Calculated properties

## amorphous In-Ga-Zn oxide (In:Ga:Zn = 2:3:1), In atom (bonded to 5 O; 3.47 Å from the defect) at an O vacancy (charge 0; the missing O was bonded to 1 In, 1 Ga and 1 Zn; nearest metals In at 1.8 Å, Ga at 2.0 Å, Zn at 2.2 Å, In at 3.3 Å and In at 3.5 Å)
HSE06 on r2SCAN geometries results
remark: such values missed their lab check, which had only other elements; a learned potential made the glass; includes a lasting rearrangement of the glass
indium-115 quadrupolar coupling C_Q: 201 MHz

## amorphous oxide of In and Ga in the atomic ratio 1:2, In atom (bonded to 5 O; 3.97 Å from the defect) at an O vacancy (charge 0; the missing O was bonded to 1 In and 2 Ga; nearest metals Ga at 1.5 Å, In at 1.5 Å, Ga at 2.5 Å, Ga at 3.3 Å and In at 3.4 Å)
LAK on r2SCAN geometries results
remark: such values missed their lab check, which had only other elements; a learned potential made the glass
indium-115 quadrupolar coupling C_Q: -89 MHz

## amorphous oxide of In and Ga in the atomic ratio 3:1, In atom (bonded to 6 O; 3.15 Å from the defect) at interstitial H (charge -1; as a hydroxyl; nearest metals In at 2.6 Å, In at 2.6 Å, In at 2.7 Å, In at 2.7 Å and In at 3.1 Å)
HSE06 on r2SCAN geometries results
remark: such values missed their lab check, which had only other elements; a learned potential made the glass; metals trap two of the electrons, and in HSE06 such forms are almost never as stable as charge +1; includes a lasting rearrangement of the glass
indium-115 quadrupolar coupling C_Q: -238 MHz

## amorphous oxide of In and Zn in the atomic ratio 5:1, In atom (with a share of the trapped electrons; neighbours O at 2.13, 2.25, 2.26 and 2.40 Å; nearest metal In at 2.89 Å; 1.94 Å from the defect) at an O vacancy with one H 3.7 Å away (charge -1; as H on metal; the missing O was bonded to 3 In; the metals nearest to the vacant site are In at 1.9 Å, In at 2.0 Å, In at 2.4 Å, In at 2.7 Å and Zn at 4.0 Å)
LAK on r2SCAN geometries results
remark: such values missed their lab check, which had only other elements; a learned potential made the glass; the structure isn't a minimum in HSE06; it may ionize in a larger cell; metals trap two of the electrons, and in HSE06 such forms are almost never as stable as charge +1
indium-115 quadrupolar coupling C_Q: -234 MHz
quadrupolar asymmetry: 0.73

## amorphous In-Zn oxide (In:Zn = 1:3), In atom (bonded to 6 O; to 4 O without the defect; 2.60 Å from the defect) at interstitial H (charge +1; as a hydroxyl; nearest metals Zn at 2.4 Å, Zn at 2.5 Å, In at 2.6 Å, In at 2.9 Å and Zn at 2.9 Å)
LAK on r2SCAN geometries results
remark: such values missed their lab check, which had only other elements; a learned potential made the glass; includes a lasting rearrangement of the glass
indium-115 quadrupolar coupling C_Q: -218 MHz

## amorphous phase of In-Ga-Zn-O with 3:1:1 cation stoichiometry, In atom (bonded to 5 O at 2.04 to 2.21 Å), defect-free, melt-quenched sample 6
LAK on r2SCAN geometries results
remark: such values missed their lab check, which had only other elements; a learned potential made the glass
indium-115 quadrupolar coupling C_Q: 153 MHz

## amorphous phase of In-Ga-Zn-O with 4:1:1 cation stoichiometry, In atom (bonded to 7 O at 2.07 to 2.55 Å), defect-free, melt-quenched sample 7
r2SCAN with semicore states results
remark: such values missed their lab check, which had only other elements; a learned potential made the glass
indium-115 quadrupolar coupling C_Q: -235 MHz

## amorphous oxide of In and Ga in the atomic ratio 2:1, In atom (bonded to 7 O at 2.13 to 2.43 Å), defect-free, melt-quenched sample 3
r2SCAN with semicore states results
remark: such values missed their lab check, which had only other elements; a learned potential made the glass
indium-115 quadrupolar coupling C_Q: -163 MHz